DFT results

Task: estimate the hybrid DFT (HSE06) result for the P–Cd complex (P_{N}–Cd_{Ga}) in wurtzite gallium mononitride (space group P63mc, hexagonal) (remark: Cd_Ga–P_N(+4) can rearrange into a lower defect; Cd_Ga–P_N(+4) may not be converged; Cd_Ga–P_N can rearrange into a lower defect).
Answer: metastable (+4/+3) transition level above the valence band 0.76 eV and metastable (+4/+3) transition level below the conduction band 2.43 eV

Task: estimate the DFT (r2SCAN) result for the N–N complex (N_{O}–N_{O}) in rutile germanium(IV) oxide.
Answer: metastable (+2/+1) double donor level above the valence band 0.62 eV and metastable (+1/0) donor level above the valence band 0.13 eV